Q: What does r2SCAN+rVV10 give for Pb5MnS6 [C2/m]?
A: The calculated energy gap is 1.1 eV.